DFT results

crystal  system  method  remark  formation energy ΔE<sub>f</sub> with respect to 0.5 TiO<sub>2</sub> + 0.5 SnO<sub>2</sub>, both in the rutile structure [meV per formula unit]
superlattice built from repeated rutile TiO<sub>2</sub>/SnO<sub>2</sub> (100) bilayers  repeating sequence of 1 then 1 cation planes, unstressed cell  r2SCAN+rVV10  not checked against measurements  53.4